Simulation summary

compound	space group	system	functional	remark	result
face-centered tetragonal In	-	point defect Hg_In, 1 in 32	r2SCAN	doubtful: the k-mesh, or the interpolation on it, may be too coarse	lattice parameter along the a axis 3.205 Å; cell length c 5.100 Å
ScZn4Ga2	P2/m	-	r2SCAN	-	lattice parameter along the a axis 3.955 Å; cell length b 3.888 Å; cell length c 7.580 Å; density 6.570 g/cm^3; avg. NN distance rNN 2.537 Å; average distance d_avg from Sc to the 16 nearest atoms 3.193 Å